Computed values

Task: estimate the DFT (PBEsol) result for FrK3Br4 (space group Cmmm) (remark: without LO-TO splitting).
Answer: ω_max(Γ) 129 cm^-1